Calculated properties

1. Zr3AlC4 (Pm-3m): r2SCAN, for the best-conducting or the mean polarisation (remark: above a zero of ε1 at 1.92 eV that is too damped to count) energy of the lowest plasmon for the best-conducting or the mean polarisation 18.79 eV
2. Zn2Ge2SbAs3 (C2): r2SCAN's bands fitted to HSE06's (with spin-orbit coupling) band gap of the bands used, in HSE06 with spin-orbit coupling 0.68 eV
3. FeSn2 (I4/mcm): r2SCAN bulk modulus 82 GPa
4. Mo3Cr2MnB4 (Amm2): r2SCAN bulk modulus 272 GPa